Simulation summary

crystal  symmetry  theory  remark  formation energy from the elements [eV per atom]
Cs$_{2}$NH$_{5}$  Cm, #8  PET-MAD-S 1.6+D3(BJ) (machine-learned potential)  -  -0.28
Sr$_{2}$Ca$_{2}$SbBiO  I4mm, #107  LDA  doubtful: it includes the strain energy of another functional's geometry  -1.78
Li$_{6}$P$_{2}$Te$_{7}$Se  Pm, #6  PET-OMat-S (machine-learned potential)  -  -0.52
Ti2CuAl3  P3m1  r2SCAN+rVV10  doubtful: it includes the strain energy of another functional's geometry  -0.15
ScIrO4  P21/c  r2SCAN+rVV10  -  -2.09
Ti$_{6}$Ag$_{3}$Au$_{5}$  Amm2, #38  PBEsol  -  -0.32
Mg$_{4}$Au$_{2}$Sn  R$\bar{3}$m, #166  r2SCAN+SOC  -  -0.40
FrKScAgCl$_{6}$  F$\bar{4}$3m, #216  HSE06  -  -1.90
CsInBr$_{2}$  C2/c, #15  r²SCAN  doubtful: it includes the strain energy of another functional's geometry  -1.47
BaAu$_{2}$SnSb  I$\bar{4}$m2, #119  PBEsol  -  -0.59
Ba$_{4}$S$_{3}$O  P$\bar{4}$3m, #215  AM05  -  -2.10
TiNbMo$_{4}$Ru$_{2}$  R$\bar{3}$m, #166  HSE06  doubtful: it includes the strain energy of another functional's geometry  0.06